Computed values

IrSi (space group Pnma), I migration by the interstitial mechanism, at rest I takes a site of Si and pushes that atom out by r2SCAN meta-GGA (remark: not checked against measurements; the lowest interstitial has a host atom off its site, which may take a high barrier to reach; the small cell strains the interstitial, raising its energy; the small cell strains the saddle, raising its energy; a lower path may have been missed; reaching this path from the most stable site may cost more) → Em (3D diffusion, without ZPE) 3.20 eV, 3D migration energy barrier Em with zero-point correction 3.18 eV
ZrSi2 (zirconium disilicide) (space group Cmcm, no. 63), diffusion of interstitial He by r²SCAN+rVV10 on rescaled r²SCAN geometries (remark: not checked against measurements; reaching this path from the most stable site may cost more) → Em (3D diffusion, without ZPE) 1.93 eV, 3D diffusion barrier with r2SCAN zero-point correction 1.90 eV
Ni2Si (space group Pnma), He migration by the interstitial mechanism by r²SCAN+rVV10 on rescaled r²SCAN geometries (remark: not checked against measurements; an unconverged hop may be higher) → Em (3D diffusion, without ZPE) 0.67 eV, 3D diffusion barrier with r2SCAN zero-point correction 0.62 eV